Calculated properties

Q: What does r2SCAN give for the phosphorus-sulfur pair (P_Si–S_C) in 4H-SiC (4H phase, q = +1, Si and C lattice sites with 4 Si–C distances of 1.88–1.89 Å and 4 C–Si distances of 1.88–1.90 Å, respectively) (remark: such values missed their lab check)?
A: The initial-state C 1s binding-energy shift from the perfect crystal (mean over 3 atoms 2.1 Å from the defect's centre) is 0.96 eV, the initial-state Si 2p binding-energy shift from the perfect crystal (mean over 3 atoms 2.9 Å from the defect's centre) is 0.86 eV, the initial-state C 1s binding-energy shift from the perfect crystal (mean over 4 atoms 3.4 Å from the defect's centre) is 0.56 eV, the initial-state Si 2p binding-energy shift from the perfect crystal (mean over 3 atoms 3.5 Å from the defect's centre) is 0.29 eV and the initial-state C 1s binding-energy shift from the perfect crystal (mean over 3 atoms 4.1 Å from the defect's centre) is 0.15 eV.